Computed values

Within r2SCAN+rVV10, a surface Si atom (bonded to 3 Co and 2 Si, and to S of the adsorbate; level with the adsorbate-free surface's top heavy atom) beside intact adsorbed COS on clean Si-Co-Si trilayer-terminated CoSi2(111) (0.91 nm⁻² coverage) (remark: at best metastable, as a reacted form is lower) is found to have a Si-Co bond length (min) of 2.24 Å, a largest bond length d(Si–Co) of 2.31 Å, a shortest Si-Si bond distance of 2.56 Å, a Si-Si bond length (max) of 2.58 Å and a Si(surface)-S(adsorbate) bond distance of 2.24 Å.